TiVO3(PO4) in P4/n by HSE06 → computed band gap 2.0 eV
NbSi2 in Cmcm, (010) surface plane, slab: large by learned potential, on a structure that it relaxed and DFT didn't → adsorption energy of H by a learned potential, on a structure that it relaxed and DFT didn't -0.39 eV
TiF4 in P1 by r2SCAN+U+rVV10 → density 2.93 g/cm³, energy above competing phases 33 meV/atom [measured: TiF4 (Pnma): density 2.798 g/cm³ (293.7 K)]
Nb20C15O4 in P2/m, (001) surface plane by r2SCAN → surface energy 0.1 J/m²
RbIn3Ta3WO12 in R-3m, (10-17) surface plane by r2SCAN → surface energy 0.8 J/m²
BaThS4 in P21, (100) surface plane, against: TiO2 by r2SCAN+rVV10 → semilocal ionisation energy 5.36 eV, semilocal electron affinity 4.08 eV
A15 V3Ni by r2SCAN → density 7.03 g/cm³, energy above competing phases -41 meV/atom, cohesive energy 4.84 eV/atom, states at Fermi level 0.96 per eV per atom
CsSc3Te5 in P21/m by r2SCAN+rVV10 → density 5.09 g/cm³, cohesive energy 4.37 eV/atom